Sc2PtSn (P21/m) / r²SCAN / bulk modulus K: 103 GPa